DFT results

Pb2LaNbS3O3 (Pmm2) / DFT-PBE (remark: doubtful: it includes the strain energy of another functional's geometry) / mixing enthalpy with respect to Pmm2 Pb2LaNbO6 and Pmm2 Pb2LaNbS6 -49.55 meV/atom
hexagonal Sc2CuGeN4 (P-6m2, No. 187), (11-20) surface plane, film 8.5 angstroms in thickness / DFT-PBEsol / calculated bandgap 0.00 eV
wurtzite zinc(II) sulfide, (10-10) surface plane, film 16.7 angstroms in thickness / DFT-PBE / EA 3.86 eV [measured: ZnS (cubic, F-43m): electron affinity = 3.9 eV (298 K)]
rhombohedral iron palladium (R-3m, No. 166), (11-20) surface plane, film 8.1 angstroms in thickness / DFT-PBE / N(E) within ~0.2 eV of E_F 0.866 states/eV per atom / spin polarization P close to the Fermi level -70.28 % / maximum local spin moment 3.078 μB
cubic TaNbCr4 (F-43m, No. 216), Zr dopant on a Ta site, sublattice concentration 1/4 / optB88-vdW / N(E) within ~0.4 eV of E_F 1.087 states/eV per atom
TiWCr2C2 (P4mm), (110) surface, 4.3 Å film / MACE-MPA-0 (machine-learned potential) / surface energy per unit area 2.29 J/m^2
Li4Cd2SnGeS8 (Pm) / DFT-PBEsol / incompressibility 40 GPa
orthorhombic nickel monogermanide (Pnma, No. 62) / DFT-r2SCAN / N(E) within ~0.4 eV of E_F 0.311 states/eV per atom
trigonal PbZnSSe (P3m1, No. 156) / DFT-HSE06 (remark: doubtful: the gap is so narrow that the bands may be crossed or inverted) / calculated bandgap 0.12 eV
wurtzite cadmium(II) sulfide, (11-20) surface plane, film 6.2 angstroms in thickness / DFT-PBE (remark: doubtful: it includes the strain energy of another functional's geometry) / surface energy per unit area 0.35 J/m^2
rhombohedral GaAl4P5 (R3m, No. 160), (11-20) surface plane, film 3.9 angstroms in thickness / DFT-PBEsol / EA 3.86 eV
NbWSe4 (C2/m) / DFT-r2SCAN (remark: doubtful) / N(E) within ~0.4 eV of E_F 0.428 states/eV per atom
Fe2CoNi (Imm2), (100) surface, 4.9 Å film / DFT-PBE / magnetic moment 2.02 μB per atom
rhombohedral Mg2SnSiO6 (R3, No. 146), Al dopant on a Si site, sublattice concentration 1/4 / DFT-r2SCAN / total spin moment per cell 1 μB / maximum local spin moment 0.064 μB
Hf2ZrS6 (C2/m), sheet, 1 layer / optB88-vdW (remark: doubtful) / average electron effective mass 0.46 m_0
orthorhombic Al3PAs2 (Imm2, No. 44), (010) surface plane, film 12.0 angstroms in thickness / HSE06@PBE / EA 4.08 eV